Simulation summary

[PBE0-D3(BJ)//ωB97X-D3(BJ)] Cl-atom loss on electron ionization of gaseous Si(CF3)Cl3 (products: Si(CF3)Cl2⁺ + Cl + 2 e⁻) (remark: not checked against measurements): minimum energy thermochemically required for the reaction at 0 K = 12.89 eV
[ωB97M-V//ωB97X-D3(BJ)] reaction Nb(NH2)2(g) + e⁻ → Nb(NH2)(g) + NH2⁺(g) + 2e⁻ (remark: not checked against measurements): minimum energy thermochemically required for the reaction at 0 K = 15.12 eV
[B2GP-PLYP-D3(BJ)//ωB97X-D3(BJ)] the gas-phase dissociative ionization e⁻ + PdF4 → PdF3 + F⁺ + 2 e⁻ (remark: not checked against measurements): minimum energy thermochemically required for the reaction at 0 K = 18.99 eV
[CCSD(T)//ωB97X-D3(BJ)] gas-phase ion-pair formation e⁻ + Al(tBu) → Al⁺ + tBu⁻ + e⁻ (remark: not checked against measurements): minimum energy thermochemically required for the reaction at 0 K = 8.48 eV
[CCSD(T)//ωB97X-D3(BJ)] dissociative attachment process e + NH2Cl → Cl + NH2⁻ in the gas phase (remark: not checked against measurements): minimum energy thermochemically required for the reaction at 0 K = 1.79 eV
[PBE0-D3(BJ)//ωB97X-D3(BJ)] gas-phase ion-pair formation e⁻ + InHEt → InEt⁺ + H⁻ + e⁻ (remark: not checked against measurements): minimum energy thermochemically required for the reaction at 0 K = 7.68 eV
[r²SCAN-D4//ωB97X-D3(BJ)] the gas-phase dissociative ionization e⁻ + GaF2Br → GaFBr⁺ + F + 2 e⁻ (remark: not checked against measurements): minimum energy thermochemically required for the reaction at 0 K = 13.60 eV
[B2GP-PLYP-D3(BJ)//ωB97X-D3(BJ)] the gas-phase ion-pair formation e⁻ + SiH2(CF3) → SiH2⁺ + CF3⁻ + e⁻ (remark: not checked against measurements): minimum energy thermochemically required for the reaction at 0 K = 9.88 eV
[CCSD(T)//ωB97X-D3(BJ)] gas-phase dissociative electron attachment e⁻ + AuMe → Au + CH3⁻ (remark: not checked against measurements): minimum energy thermochemically required for the reaction at 0 K = 2.62 eV
[PBE0-D3(BJ)//ωB97X-D3(BJ)] the gas-phase dissociative electron attachment e⁻ + Mo(EtCp)2H → Mo(EtCp)H + EtCp⁻ (remark: not checked against measurements; a ground state's spin is unsure): minimum energy thermochemically required for the reaction at 0 K = 3.30 eV
[B2GP-PLYP-D3(BJ)//ωB97X-D3(BJ)] the gas-phase ion-pair formation e⁻ + Si(O)MeCl → SiMeCl⁺ + O⁻ + e⁻ (remark: not checked against measurements): minimum energy thermochemically required for the reaction at 0 K = 13.23 eV
[PBE0-D3(BJ)//ωB97X-D3(BJ)] gas-phase ion-pair formation e⁻ + SnMe2(iPr) → SnMe(iPr)⁺ + CH3⁻ + e⁻ (remark: not checked against measurements): minimum energy thermochemically required for the reaction at 0 K = 8.98 eV
[ωB97M-V//ωB97X-D3(BJ)] dissociative attachment process e + IrH(PF3)2 → H + Ir(PF3)2⁻ in the gas phase (remark: not checked against measurements): minimum energy thermochemically required for the reaction at 0 K = 0.58 eV
[B2GP-PLYP-D3(BJ)//ωB97X-D3(BJ)] the gas-phase ion-pair formation e⁻ + WCl4Br → WCl3Br⁺ + Cl⁻ + e⁻ (remark: not checked against measurements): minimum energy thermochemically required for the reaction at 0 K = 7.24 eV
[CCSD(T)//ωB97X-D3(BJ)] polar dissociation of an isolated Ru(CO)2(NH3) molecule to Ru(CO)2⁻ and NH3⁺ by electron impact (remark: not checked against measurements): minimum energy thermochemically required for the reaction at 0 K = 10.30 eV
[B2GP-PLYP-D3(BJ)//ωB97X-D3(BJ)] the gas-phase dissociative electron attachment e⁻ + GeH2(OH) → GeH(OH)⁻ + H (remark: not checked against measurements): minimum energy thermochemically required for the reaction at 0 K = 1.23 eV
[B2GP-PLYP-D3(BJ)//ωB97X-D3(BJ)] gas-phase ion-pair formation e⁻ + Rh(acac)(C4H6) → Rh(acac)⁻ + 1,3-C4H6⁺ + e⁻, acac: acetylacetonato, ligand: butadiene (remark: not checked against measurements; a ground state's spin is unsure): minimum energy thermochemically required for the reaction at 0 K = 11.82 eV
[CCSD(T)//ωB97X-D3(BJ)] electron-induced heterolytic cleavage Si(SiCl3)Cl → Si(SiCl3)⁺ + Cl⁻ with isomerization of the cation in the gas phase (remark: not checked against measurements): minimum energy thermochemically required for the reaction at 0 K = 8.09 eV
[r²SCAN-D4//ωB97X-D3(BJ)] gas-phase ion-pair formation e⁻ + SiF3(OiPr) → SiF3⁻ + OiPr⁺ (rearranged) + e⁻ (remark: not checked against measurements): minimum energy thermochemically required for the reaction at 0 K = 8.68 eV
[PBE0-D3(BJ)//ωB97X-D3(BJ)] the gas-phase dissociative ionization e⁻ + Ir(OMe)3 → Ir(OMe)2⁺ + OCH3 + 2 e⁻ (remark: not checked against measurements): minimum energy thermochemically required for the reaction at 0 K = 10.05 eV
[B2GP-PLYP-D3(BJ)//ωB97X-D3(BJ)] gas-phase ion-pair formation e⁻ + GeMe3(SiH3) → GeMe3⁺ + SiH3⁻ + e⁻ (remark: not checked against measurements): minimum energy thermochemically required for the reaction at 0 K = 8.17 eV
[r²SCAN-D4//ωB97X-D3(BJ)] process GeH2(NH2)(g) + e⁻ → GeH(NH2)(g) + H⁺(g) + 2e⁻ (remark: not checked against measurements): minimum energy thermochemically required for the reaction at 0 K = 15.44 eV
[ωB97M-V//ωB97X-D3(BJ)] gas-phase dipolar dissociation e⁻ + PdCl → Pd⁺ + Cl⁻ + e⁻ (remark: not checked against measurements): minimum energy thermochemically required for the reaction at 0 K = 7.50 eV
[ωB97M-V//ωB97X-D3(BJ)] the gas-phase dissociative electron attachment e⁻ + HfPhCl3 → HfCl3 + Ph⁻ (remark: not checked against measurements): minimum energy thermochemically required for the reaction at 0 K = 2.73 eV